DFT results

Task: estimate the HSE06 result for ZrSrBaS$_{2}$Te$_{2}$ (Cmcm).
Answer: formation energy per atom -1.87 eV/atom

Task: estimate the vdW-DF-cx result for the (100) surface plane of Ag$_{2}$BaSiSe$_{2}$Te$_{2}$ (C2) (film 14.7 angstroms in thickness) (remark: doubtful: the cells may differ in a second way, such as a distortion that only some of them made, so their differences needn't come from the stated change).
Answer: E$_{vac}$ − E$_{VBM}$ 5.03 eV

Task: estimate the r²SCAN result for substitutional Hf on the Ti site (site 2 of 2) in D024 Pt$_{3}$Ti (1 out of 8).
Answer: substitutional energy -0.81 eV

Task: estimate the PET-OMat-S (machine-learned potential) result for Sn6SSe5 (C2/m) (remark: without LO-TO splitting).
Answer: highest phonon wavenumber at q = 0 (without LO–TO splitting) 149 cm-1

Q: What does HSE06 give for a neutral Cd-on-Hg antisite (site 1 of 2) in Cd2Hg2ZnS5 (Cm) (50-atom cell, from the pure elements) (remark: doubtful: it includes the strain energy of another functional's geometry)?
A: The defect formation energy is -1.08 eV.

Q: What does r²SCAN give for the (100) surface plane of Pd$_{8}$MnV$_{2}$ (C2/m) (film 13.2 angstroms in thickness)?
A: The average nearest-neighbor distance is 2.626 Å, the film thickness measured between the outermost atomic centers is 12.16 Å and the shortest interatomic distance is 2.536 Å.

Q: What does HSE06 give for Hf substituting for Zr (next to 3 Si and 4 Zn) in Zr2ZnSi (C2) (1 in 14)?
A: The substitutional energy is 0.20 eV.

Q: What does HSE06 give for the (010) surface plane of YbBr$_{2}$ (ytterbium(II) bromide) (Pnnm) (film 10.2 angstroms in thickness) (remark: 4f levels left out)?
A: The CBM depth below vacuum is 2.62 eV.

When GeO2 (rutile, P42/mnm) is measured, the band gap is 4.68 eV.
Q: What does PBEsol give for GeO2 (Pnma) (remark: doubtful: it relaxed to a cell whose proportions differ from the given one's by over 8%)?
A: The calculated VBM–CBM gap is 2.73 eV.

Q: What does PBEsol give for Nb2Rh (I4/mcm)?
A: The DOS near E$_{F}$ (about ±0.2 eV) is 0.806 states/eV per atom, the Hill shear modulus is 66.86 GPa, the Young's modulus E in the Hill approximation is 182.1 GPa, the elastic stiffness c11 is 315.7 GPa, the elastic stiffness c12 is 180.5 GPa and the elastic stiffness c13 is 151.3 GPa.

Q: What does N12 give for substitutional N on the C site (site 4 of 4) in VTa$_{7}$C$_{8}$ (P$\bar{1}$) (1 out of 16)?
A: The DOS near E$_{F}$ (about ±0.4 eV) is 0.344 states/eV per atom.

Q: What does MS-PBEl give for substitutional Sn on the As site (site 3 of 3) in AlGa$_{2}$As$_{3}$ (Cc) (1 out of 24) (remark: doubtful: it includes the strain energy of another functional's geometry)?
A: The substitutional energy is 1.86 eV.